Computed values

Q: What does LDA give for WNi2Al (Fm-3m)?
A: The lowest zone-center optical phonon frequency (negative if imaginary) is 155.9 1/cm.

Q: What does r²SCAN give for marcasite FeS2 (Pnnm)?
A: The harmonic average of the effective mass of holes over crystal directions is 0.777 m₀.